First-principles data

ωB97M-V//r²SCAN+rVV10 run on hexane adsorbed on α-cristobalite SiO2(101) with 4.9 single silanols per nm², coverage 0.61 per nm², intact (remark: the same calculation in r2SCAN+rVV10 missed its lab check) finished: adsorption energy (negative if bound) = -0.54 eV